In7AlAs2Sb6 [Pm]; DFT-r2SCAN; density ρ: 5.431 g/cm3; average nearest-neighbor distance ⟨dNN⟩: 2.712 Å; unit cell dimension a: 9.044 Å; cell parameter along the b axis: 4.527 Å; unit cell dimension c: 12.78 Å; conventional unit-cell parameter β: 90.09 degrees
NiPdPtSi2 [Pmc2_1, no. 26], +2.4% biaxial strain parallel to (100), zero out-of-plane strain; DFT-HSE06; computed band-gap energy: 0.00 eV